| Compound | Symmetry | Theory | Formation enthalpy [eV/atom] |
|---|---|---|---|
| orthorhombic BaSrFe$_2$Rh$_2$P$_4$ | C222 | MACE-MPA-0 (machine-learned potential) | -0.86 |
| cubic V$_{12}$Ir$_3$Rh | Fm$\bar{3}$ | PBEsol | -0.47 |